{"compound": "monoclinic zirconium dioxide", "system": "silicon at an interstitial site, using elemental reference phases for the atomic chemical potentials", "method": "rev-vdW-DF2 with HSE06 band edges", "remark": "a lower state may be missing; an unsure finite-size correction; not checked against measurements", "formation energy for EF in the middle of the band gap [eV]": 0.21, "stable charge state q at midgap EF [e]": 4}
{"compound": "silicon", "system": "magnesium at an interstitial site, ground-state configuration in each charge state", "method": "r²SCAN", "remark": "one charge would lose its carrier to a band", "(+/0) charge transition level above the VBM [eV]": 0.82, "pressure derivative of the (+1/0) level position above the valence-band maximum [meV/GPa]": -13, "pressure derivative of the (+1/0) level depth below the conduction-band minimum [meV/GPa]": -4, "observed": "Si (Fd-3m): defect level below the conduction band = 0.1075 eV (for Mg, donor, interstitial Mg(0))"}
{"compound": "gaseous TeO3", "system": "name: tellurium trioxide", "method": "ωB97X-D3(BJ)", "Hirshfeld atomic charge of Te [e]": 0.97, "Hirshfeld (stockholder) charge of each O atom [e]": -0.32}
{"compound": "layered hexagonal AlN co-doped with 33.3 cat% Zn and 16.7 cat% Ta, held flat", "system": "0 GPa, Al24Zn16Ta8N48 quasirandom supercell, single configuration", "method": "r2SCAN+rVV10", "average effective coordination number of Al": 4.3, "average bond distance of Al to its bonded neighbors [angstrom]": 1.943, "average effective coordination number of Ta": 4.5, "average bond distance of Ta to its bonded neighbors [angstrom]": 2.003, "average effective coordination number of Zn": 4.2, "average bond distance of Zn to its bonded neighbors [angstrom]": 2.057}
{"compound": "W at the Ir/TiN coincidence phase boundary with (111) planes facing each other and Ti-terminated TiN", "system": "areal solute density 1/1.02 nm⁻², commensurate 16:13 surface cells, θ = 13.9°, ε(TiN) = 0.8%, 0.8%", "method": "r²SCAN", "remark": "not checked against measurements; an idealized interface, with no sites tried inside the TiN; the conductor would break within itself first", "free-surface segregation energy, solute on the TiN fracture surface, referenced to a substitutional site in bulk iridium (negative if bound) [eV]": 4.22}
{"compound": "amorphous SiO2 with 1.4 free OH per nm²", "system": "etch step (*O)2SiF2 + HF(g) + HF(g) → (*O)SiF3 + *OH + HF(g) (HF breaking the Si-O back bond, with a second HF as the proton's relay; once the site has reacted with 1 HF), at the Si that starts bonded to F at 1.58, F at 1.58, O at 1.59 and O at 1.60 Å, whose 1.60 Å bond breaks, 1.45 nm² cell", "method": "RPBE//r2SCAN+rVV10", "remark": "not checked against measurements; a better way to the gas may need less; one patch of a glass that a learned potential made; one site of one small amorphous model; the surface is metastable, as it has a lower form", "E_des of the gaseous product [eV]": 0.13}
{"compound": "HfO2:Lu (6.25 cat%) in the monoclinic P21/c phase with compensating V_O on 1.56% of sites", "system": "0 GPa, Hf30Lu2O63 quasirandom supercell, single configuration", "method": "r2SCAN+rVV10", "mean atomic charge of Lu from Bader analysis [e]": 2.20, "mean atomic charge of Hf from Bader analysis [e]": 2.72, "mean atomic charge of O from Bader analysis [e]": -1.36}
{"compound": "tantalum metal", "space_group": "Im-3m", "system": "freestanding [110]-oriented nanowire, 0.83 nm in diameter,, 14 atoms per unit cell, T = 300 K, transport along the wire axis", "method": "RPBE on rescaled r2SCAN geometries", "remark": "not checked against measurements; functionals differ widely on its moments", "conductance in the ballistic limit [G₀]": 6.08, "ballistic conductance per unit area [×10¹⁵ S/m²]": 0.853, "ballistic conductance per unit area relative to bulk": 0.507, "bulk-normalized conductivity (CRTA, same τ as bulk)": 0.274}
{"compound": "aqueous conversion of [RuO3(OH)2]²⁻ (trigonal bipyramidal, triplet) to [RuO3(OH)2]²⁻ (trigonal bipyramidal, singlet)", "method": "LC-ωPBE-D3(BJ)/SMD//B3LYP-D4 with no outer waters", "remark": "not checked against measurements", "standard Gibbs energy change at 25 °C [kJ mol⁻¹]": 69.9}
{"compound": "gas-phase reaction RuO4 + Si(OOH)(OSiH3)3 → RuO3(OOSi(OSiH3)3)(OH)", "system": "second reactant: a molecular model of a hydroperoxide; surface modeled: silica", "method": "ωB97X-D3(BJ)", "q(Ru) (Hirshfeld, reactant 1) [e]": 1.07, "second reactant's reacting H–O bond length [angstrom]": 0.97, "BO_Mayer(H–O) of the reacting bond in reactant 2": 0.96}
{"compound": "wet-etch step in which liquid water breaks the Si-H bond of the silicon model cluster SiH(SiH3)2-H", "system": "1 further explicit water, in pure water, direct path with no adduct", "method": "B3LYP-D4/C-PCM", "remark": "this method missed its lab check", "free energy rise between the two structures that determine the ωB97M-V barrier (25 °C) [kJ mol⁻¹]": 176.2}
{"compound": "outward diffusion of B at the Cu(111) surface", "system": "2.0 B atoms/nm², from its most stable site 2.15 to 4.3 Å deep to that up to 2.15 Å deep", "method": "RPBE + harmonic transition-state theory on rescaled rev-vdW-DF2 geometries and vibrations", "remark": "not checked against measurements", "common logarithm of the first-order rate constant (s⁻¹) at 200 °C": 3.5, "common logarithm of the first-order rate constant (s⁻¹) at 300 °C": 5.2, "common logarithm of the first-order rate constant (s⁻¹) at 400 °C": 6.4}
{"compound": "one CO molecule on free-standing pristine graphene", "system": "physically adsorbed", "method": "r2SCAN+rVV10", "maximum displacement d_max of any atom in the sheet [angstrom]": 0.02, "total magnetization [μB]": 0.00}
{"compound": "PO on Al-terminated Al3Ti(110)", "method": "optB88-vdW//rev-vdW-DF2", "remark": "the same calculation in rev-vdW-DF2 missed its lab check", "energy of formation from H2O(g), PH3(g) and H2(g) [eV]": -1.27}
{"compound": "N2H4* + Cl* → NH2NH* + HCl* step on the (110) surface of W", "method": "r2SCAN+rVV10//rev-vdW-DF2", "remark": "the same calculation in rev-vdW-DF2 missed its lab check", "activation energy relative to the separately adsorbed reactants [eV]": 1.69}
{"compound": "Si–Cl bond-breaking reaction between the F⁻ anion and SiH3-Cl with water as solvent", "system": "3 additional explicit water molecules, 1 M etchant, associative mechanism", "method": "LC-ωPBE-D3(BJ)/SMD//B3LYP-D4", "remark": "this method missed its lab check; no saddle was found, so a constrained structure stands in for it", "Gibbs energy at 25 °C of the second transition state, where the silicon–chlorine bond breaks, referenced to infinitely separated reactants [kJ mol⁻¹]": -1.9}